Calculated properties

1. YPbPS [P4/mmm], (110) surface, 11.5 Å film: optB88-vdW (remark: doubtful) density of states within about 0.2 eV of the Fermi level 0.092 states/eV per atom
2. CoNiGeSi [P21/m], (001) surface, 11.7 Å film: DFT (LDA) density of states within about 0.2 eV of the Fermi level 0.496 states/eV per atom
3. alpha-Ti, (0001) face, slab thickness = 11.6 Å: LDA (VWN) density of states within about 0.2 eV of the Fermi level 1.521 states/eV per atom
4. Ni2GeSi [P21/m]: DFT-PBE (remark: doubtful) density of states within about 0.2 eV of the Fermi level 0.289 states/eV per atom
5. gray antimony (Sb), (0001) face, slab thickness = 7.4 Å: DFT (r2SCAN) density of states within about 0.2 eV of the Fermi level 0.100 states/eV per atom
6. SrCu2Sb2 [P4/nmm], (100) surface, 4.5 Å film: DFT-PBEsol density of states within about 0.2 eV of the Fermi level 0.406 states/eV per atom
7. SrCu4As2 (strontium copper arsenide) [R-3m]: DFT (r2SCAN) density of states within about 0.2 eV of the Fermi level 0.187 states/eV per atom
8. C2SiTa [R3m]: DFT (r2SCAN) density of states within about 0.2 eV of the Fermi level 0.362 states/eV per atom, mean Fermi velocity 3.765 10⁵ m/s
9. rock-salt MnO [Fm-3m], (001) surface, 8.9 Å film: DFT-PBE (remark: not the ground state) density of states within about 0.2 eV of the Fermi level 0.300 states/eV per atom, spin polarisation near the Fermi level 23.74 %, largest spin moment on one atom 4.393 μB
10. ZrSnSe4 (zirconium tin selenide) [P2/m], 2D sheet, 3L: DFT (r2SCAN) density of states within about 0.2 eV of the Fermi level 0.173 states/eV per atom
11. rock-salt LuS [Fm-3m], (110) face, slab thickness = 5.6 Å: PBE+D3(BJ) (remark: doubtful) density of states within about 0.2 eV of the Fermi level 0.683 states/eV per atom
12. In, (001)-oriented slab, ~11 Å thick, outermost In replaced by Cu: DFT (LDA) (remark: doubtful: the k-mesh, or the interpolation on it, may be too coarse) density of states within about 0.2 eV of the Fermi level 0.416 states/eV per atom
13. Fe-Pt-Ni compound Fe2PtNi [Pmmm], (110) face, slab thickness = 4.2 Å: DFT-PBEsol density of states within about 0.2 eV of the Fermi level 1.075 states/eV per atom, spin polarisation near the Fermi level -60.48 %, largest spin moment on one atom 2.793 μB
14. GeNiPdSi [Pmn2_1], (100) face, slab thickness = 6.8 Å: DFT (r2SCAN) density of states within about 0.2 eV of the Fermi level 0.411 states/eV per atom
15. BGaNSb [R3m]: RPBE density of states within about 0.2 eV of the Fermi level 0.125 states/eV per atom
16. SrCo2As2 (strontium cobalt arsenide) [I4/mmm], (101) face, slab thickness = 11.1 Å: DFT-PBEsol density of states within about 0.2 eV of the Fermi level 0.710 states/eV per atom, largest spin moment on one atom 0.000 μB
17. B11 AgTi, (110) face, slab thickness = 6.1 Å: DFT (r2SCAN) density of states within about 0.2 eV of the Fermi level 1.169 states/eV per atom
18. Ta3Cu [Pm-3m], (111) surface, 7.0 Å film: PW91 density of states within about 0.2 eV of the Fermi level 1.022 states/eV per atom
19. BrCoS [Pmmn]: WC density of states within about 0.2 eV of the Fermi level 0.331 states/eV per atom
20. β-SrSi2 [I41/amd], (100) surface, 6.6 Å film: DFT (r2SCAN) (remark: doubtful) density of states within about 0.2 eV of the Fermi level 0.419 states/eV per atom
21. ZrPtSi2 (zirconium platinum silicide) [Pmn2_1], (100) face, slab thickness = 6.1 Å: DFT-PBEsol density of states within about 0.2 eV of the Fermi level 0.505 states/eV per atom
22. HfSn2Se6 (hafnium tin selenide) [C2/m]: DFT (LDA) (remark: doubtful) density of states within about 0.2 eV of the Fermi level 0.165 states/eV per atom
23. beta-Sn [I41/amd], (100) surface, 11.6 Å film: PBE+SOC density of states within about 0.2 eV of the Fermi level 0.529 states/eV per atom
24. Ta-Nb-Ru compound TaNb3Ru4, (010)-oriented slab, about 12 Å thick, orientation given in the ordered crystal's axes, with tungsten in place of the outermost niobium: DFT (r2SCAN) density of states within about 0.2 eV of the Fermi level 0.783 states/eV per atom